Calculated properties

Within rev-vdW-DF2, NO on Al-terminated ZrAl3(110) with the ZrAl₃-type (D0₂₃) structure (remark: some starts fell apart, so it may be short-lived) is found to have a minimum adsorbate–surface N–Al distance of 1.89 Å, a minimum adsorbate–surface N–Zr distance of 2.27 Å, a minimum adsorbate–surface O–Al distance of 1.89 Å, a minimum adsorbate–surface O–Zr distance of 2.22 Å and an intra-adsorbate N–O bond length of 1.47 Å.
(CH3)3CNH2 adsorbed on the Al-terminated Al3Ta(110) surface precovered with 17.2 Al atoms/nm² (lateral cell area: 1.4 nm²) was studied in rev-vdW-DF2, where its minimum adsorbate–surface N–Al distance equals 2.10 Å, its C–C bond length in the adsorbate equals 1.53 Å and its intra-adsorbate C–N bond length equals 1.51 Å.